Calculated properties

SrMn2Pt3 in P6/mmm; r²SCAN; magnetic moment per atom 0.00 Bohr magnetons per atom
Cu4Ca3Ge4 in Immm; r²SCAN; calcium 3d density of states at the Fermi energy per eV per calcium atom 0.36; copper 3d density of states at the Fermi energy per eV per copper atom 0.18; germanium 4s density of states at the Fermi energy per eV per germanium atom 0.022; germanium 4p density of states at the Fermi energy per eV per germanium atom 0.65
FeAs2O6 in C2/m; r2SCAN+U; first-order pressure coefficient of the electronic gap 6.6 meV/GPa; calculated volumetric deformation potential of the energy gap -0.99 eV; calculated dE_g^dir/d ln V -1.01 eV; relative change in magnetic moment per unit volumetric strain, (dM/M)/(dV/V) 0.02; B 150 GPa
Ga2Cs4Se5 in P-1; r2SCAN+rVV10; Pugh ratio (K/G) 2.37; vl 2.35 km/s; shear sound velocity 1.22 km/s; average acoustic velocity 1.37 km/s; θ_Debye 124 K; κL,min 0.25 W/m·K
Ta2Nb5Pt in I4/mmm; r²SCAN; plasma frequency 5.19 eV; Fermi velocity vF (rms) 5.12 ×10⁵ m/s; resistivity–mean free path product (ρλ) 10.3 ×10⁻¹⁶ Ω m²; lowest Drude plasma frequency 4.29 eV; ħω_p (max) 5.58 eV; ρ0λ along the best axis 8.69 ×10⁻¹⁶ Ω m²
TaNpBa2O6 in C2/m; r2SCAN+U; per-atom electron population of the occupied Ta(5d) states 2.4; centroid of the occupied Ta 5d PDOS (E_VBM = 0) -6.12 eV; per-atom electron population of the occupied O(2p) states 5.0; centroid of the occupied O 2p PDOS (E_VBM = 0) -4.71 eV
La2RhAuZn in P21/m; r²SCAN; spectral width of the hyperbolic regime 0.00 eV; average interband ε₂ between 800 and 2500 nm 42
α-Zn2V2O7 in C2/c; r²SCAN; average QTAIM atomic volume of Zn 10.0 Å3; average QTAIM atomic volume of V 7.4 Å3; average QTAIM atomic volume of O 15.7 Å3
TlNaIBr in R3m; r2SCAN+rVV10; energy above the hull (EAH) 68 meV/atom; cohesive energy Ec 2.80 eV per atom; density 5.36 g/cm3; ΔEf with SOC -1.148 eV per atom
Y4PTe2Se in P2/m; r2SCAN+rVV10; phosphorus electric field gradient (Vzz) 0.25 ×10²¹ V/m²; asymmetry parameter η of the P EFG tensor 0.13; selenium electric field gradient (Vzz) -1.01 ×10²¹ V/m²; asymmetry parameter η of the Se EFG tensor 0.77
V5W4Fe in P4/mmm; r²SCAN; average QTAIM atomic volume of V 10.3 Å3; average QTAIM atomic volume of W 18.6 Å3; average QTAIM atomic volume of Fe 15.0 Å3
kieserite-type CoSeO4·H2O; r2SCAN+U; average QTAIM atomic volume of Co 9.3 Å3; average QTAIM atomic volume of H 1.7 Å3; average QTAIM atomic volume of Se 8.1 Å3; average QTAIM atomic volume of O 15.1 Å3
ZrS4Cl6 in P-1; r2SCAN + SOC; spin splitting ΔEVB 0.00 meV; spin-splitting coefficient αVB 0.00 eV Å; energy separation of the spin-split conduction bands 0.00 meV; spin-splitting strength α in the conduction band 0.00 eV Å
CdCs2F4 in I4/mmm; r²SCAN; mn* parallel to the (001) plane 0.49 mₑ; conduction-band effective mass along c 0.53 mₑ
Al2CuRh in Cmme; r²SCAN; incompressibility 174 GPa
Hf4GeC2As in P-6m2; r²SCAN; occupied C 2p band center relative to the Fermi level -3.61 eV; per-atom electron population of the occupied As(4s) states 1.5; occupied As 4s band center relative to the Fermi level -11.33 eV; per-atom electron population of the occupied As(4p) states 3.7; occupied As 4p band center relative to the Fermi level -3.28 eV
Al8Fe9Y2 in R-3m; r²SCAN; yttrium electric field gradient (Vzz) -0.61 ×10²¹ V/m²; asymmetry parameter η of the Y EFG tensor 0.00
Ir3Rh2Co2 in C2/m; r²SCAN; N(EF) 1.00 per eV per atom
W3Nb3Ta2 in Immm; r²SCAN; unscreened plasma energy of the conduction electrons 6.91 eV; minimum unscreened ħω_p over polarizations 6.15 eV; energy of the lowest-lying plasmon 14.39 eV; −ε1/ε2 at 633 nm 0.11; solar absorptance at zero transmittance 34 %; T_lum (film thickness 10 nm) 21 %
AuCsF6 in R-3; r2SCAN shifted to the HSE06 gap; n(E ⊥ c) at 589 nm 1.69; refractive index along the c axis at 589 nm 1.70
Dy5Au2Sb in I4/mcm; r²SCAN; spectral width of the hyperbolic regime 0.00 eV; average interband ε₂ between 800 and 2500 nm 35
Sr2SiF8 in C2/m; r²SCAN; splitting of the top two valence bands 0.10 eV
InScMgI6 in P312; r2SCAN+rVV10 shifted to the HSE06 gap; zero-frequency electronic refractive index 2.22; high-frequency relative permittivity 4.94; index of refraction at 589 nm 2.41; static electronic birefringence 0.013; birefringence at 589 nm 0.037; threshold energy for direct absorption of 1 per micrometer 2.56 eV
MnPbRb2Cl6 in Fm-3m; r2SCAN+U+rVV10; maximum local spin magnetic moment μ_spin within a sphere 4.45 μB
Pd12FeY3 in P4/mmm; r²SCAN; shortest Fe–Pd bond length 2.70 angstrom; shortest Pd–Pd bond length 2.70 angstrom; shortest Y–Pd bond length 2.87 angstrom
AuNiMg4La2 in Amm2; r²SCAN; plasma frequency 3.08 eV; Fermi velocity vF (rms) 4.13 ×10⁵ m/s; resistivity–mean free path product (ρλ) 22.9 ×10⁻¹⁶ Ω m²; lowest Drude plasma frequency 2.54 eV; ħω_p (max) 3.77 eV; ρ0λ along the best axis 16.1 ×10⁻¹⁶ Ω m²
perovskite HfBaS3; r2SCAN shifted to the HSE06 gap; calculated blueshift of the absorption onset from the bandgap 0.84 eV; threshold energy for direct absorption of 10 per micrometer 3.48 eV; α_dir(589 nm) 0.30 per μm; photovoltaic efficiency limit of a 0.5 μm film from direct optical transitions 11.6 %
PtEr2 in Pnma; r²SCAN; absorption cross section per particle volume (C_abs/V) for a small sphere immersed in water, 400 to 700 nm 21 μm²/μm³; absorption cross section per particle volume (C_abs/V) for a small sphere immersed in water, 700 to 1350 nm 7.7 μm²/μm³
AgCuBaGe2 in I-4m2; r²SCAN; unscreened plasma energy of the conduction electrons 5.30 eV; minimum unscreened ħω_p over polarizations 4.77 eV; energy of the lowest-lying plasmon 12.39 eV; solar absorptance at zero transmittance 48 %; T_lum (film thickness 10 nm) 37 %; spectral width of the hyperbolic regime 0.00 eV
MoZrSi in Pmmn; r²SCAN; colour parameter L* 79; a* value -2; CIELAB b* (+ yellow, − blue) 1; CIE 1976 a,b chroma 2
ordered CuGa0.5Al0.5Se2 in I-42m; r²SCAN; splitting of the top two valence bands 0.00 eV
ordered Ba0.5Sr0.5Bi2 in Pm; r2SCAN+rVV10; per-atom electron population of the occupied Ba(5p) states 6.0; occupied Ba 5p band center relative to the Fermi level -14.12 eV; per-atom electron population of the occupied Bi(6s) states 1.9; occupied Bi 6s band center relative to the Fermi level -10.96 eV; per-atom electron population of the occupied Bi(6p) states 3.7; occupied Bi 6p band center relative to the Fermi level -2.50 eV